We ran HISS on Ag on Hf's site in monoclinic HfO2 [P21/c] (net spin 1 μB at charge -2 and 0 μB at charge -3) and found that its total mass-weighted distortion ΔQ (-2/-3) is 4.45 amu^½ Å and its maximum displacement of any atom between the q = -2 and q = -3 geometries is 0.38 angstrom.